Calculated properties

Within r²SCAN+rVV10, GaPtBa2 [R3m, rhombohedral] is found to have a density of states within about 0.2 eV of the Fermi level of 1.040 states/eV per atom. Within DFT-PBEsol, Ti2GeSi3 [Cm, monoclinic] is found to have a density of states within about 0.2 eV of the Fermi level of 0.486 states/eV per atom, a Drude plasma energy (mean over directions) of 5.838 eV and a resistivity times mean free path, ρλ (mean over directions) of 9.812 10⁻¹⁶ Ω m². PtSeTe [P-3m1, trigonal] was studied in DFT-r2SCAN, where its density of states within about 0.2 eV of the Fermi level equals 0.358 states/eV per atom. Zn2PS4 [I-42m, tetragonal] (using the Cu2PS4 cell parameters) was studied in DFT-r2SCAN, where its density of states within about 0.2 eV of the Fermi level equals 0.462 states/eV per atom. Within DFT (LDA), Ga3BNSb3 [Amm2] is found to have a density of states within about 0.2 eV of the Fermi level of 0.200 states/eV per atom. Within vdW-DF-cx, Zn2Ti3Hf [P4mm, tetragonal] is found to have a density of states within about 0.2 eV of the Fermi level of 0.964 states/eV per atom. Within SCAN, Sc2CdSi2 [P4/mbm] is found to have a density of states within about 0.2 eV of the Fermi level of 0.321 states/eV per atom. Within DFT-r2SCAN, CuCo5 [P-62m] is found to have a density of states within about 0.2 eV of the Fermi level of 0.650 states/eV per atom, a spin polarisation near the Fermi level of -60.53 %, a shear modulus (Hill average) of 85.17 GPa, a Young's modulus (Hill average) of 225.6 GPa, an elastic constant C11 of 330.3 GPa and an elastic constant C12 of 195.5 GPa. Within BEEF-vdW, Ga3Ir2Ti3 [P-62m, hexagonal] is found to have a density of states within about 0.2 eV of the Fermi level of 0.461 states/eV per atom. Within HSEsol, LuNi2Si2 [I4/mmm] is found to have a density of states within about 0.2 eV of the Fermi level of 0.400 states/eV per atom. Within LAK, Mo4GeC2Sb [P-6m2, hexagonal] is found to have a density of states within about 0.2 eV of the Fermi level of 0.493 states/eV per atom. Within optB86b-vdW, CsCl-type RuTi is found to have a density of states within about 0.2 eV of the Fermi level of 0.262 states/eV per atom and a mean Fermi velocity of 7.158 10⁵ m/s. Within OFR2, CoFe2 [I4/mmm, tetragonal] is found to have a density of states within about 0.2 eV of the Fermi level of 0.482 states/eV per atom, a mean Fermi velocity of 4.705 10⁵ m/s, a spin polarisation near the Fermi level of -40.66 % and a largest spin moment on one atom of 2.686 μB. Nb2WC3 [Amm2, orthorhombic] (using the WMo2C3 cell parameters) was studied in WC, where its density of states within about 0.2 eV of the Fermi level equals 0.578 states/eV per atom. Within HISS, ZnCuPt [I4mm, tetragonal] is found to have a density of states within about 0.2 eV of the Fermi level of 0.182 states/eV per atom and a mean Fermi velocity of 12.10 10⁵ m/s. Within DFT-PBEsol, IrTi [Pnma, orthorhombic] is found to have a density of states within about 0.2 eV of the Fermi level of 0.830 states/eV per atom, a shear modulus (Hill average) of 64.08 GPa, a Young's modulus (Hill average) of 175.5 GPa, a Poisson's ratio (Hill average) of 0.370, a longitudinal speed of sound in a polycrystal of 4.801 km/s and a transverse speed of sound in a polycrystal of 2.184 km/s. Cu5ZrSb [P4/mmm, tetragonal] was studied in AM05, where its density of states within about 0.2 eV of the Fermi level equals 0.609 states/eV per atom. Within DFT-HSE06, Sn4Cu2Ni [C2/m, monoclinic] (+2% strain along [001], no Poisson relaxation) is found to have a density of states within about 0.2 eV of the Fermi level of 0.287 states/eV per atom. Ag4PtPd4 [I4/mmm, tetragonal] ([001] axis strained uniaxially by +2%) was studied in DFT-HSE06, where its density of states within about 0.2 eV of the Fermi level equals 0.362 states/eV per atom, its energy relative to the unstrained cell equals 1.419 meV/atom and its uniaxial stress, positive in tension equals 1.244 GPa. DyIrSi3 [I4mm] (-2% uniaxial strain along [100]) was studied in MVS (remark: doubtful: the cells may be in different spin or electronic states, so their differences needn't come from the stated change), where its density of states within about 0.2 eV of the Fermi level equals 0.740 states/eV per atom, its spin polarisation near the Fermi level equals -71.10 % and its largest spin moment on one atom equals 4.873 μB. Measurements on unstrained DyIrSi3 (I4mm) find an ordered moment of 8.7 μB (for Dy, average moment, incommensurate modulated structure, 161Dy Mossbauer). Within AM05, TiRh2Zn [Fm-3m] is found to have a density of states within about 0.2 eV of the Fermi level of 0.154 states/eV per atom and a mean Fermi velocity of 4.569 10⁵ m/s. SnZnMg4 [P4/mmm, tetragonal] was studied in DFT-HSE06, where its density of states within about 0.2 eV of the Fermi level equals 0.293 states/eV per atom. AgY2C [R-3m, rhombohedral] was studied in mBEEF, where its density of states within about 0.2 eV of the Fermi level equals 0.860 states/eV per atom and its mean Fermi velocity equals 3.170 10⁵ m/s. Within r²SCAN+SOC, Al3GaPSb3 [R3m, rhombohedral] is found to have a density of states within about 0.2 eV of the Fermi level of 0.021 states/eV per atom.